r2SCAN+rVV10 gives the surface of amorphous HfO2, initially clean, on which O atoms at an areal density of 7.5 nm⁻² have each been replaced with 2 Cl (periodic surface cell, 1.20 nm² in area) (remark: a rebuilt layer, which a real surface needn't reach; one patch of a glass that a learned potential made; the slab may be too thin) a highest occupied state of the slab's upper half relative to the vacuum level of -8.33 eV and a local LUMO energy in the slab's upper half (vacuum level as zero) of -4.91 eV.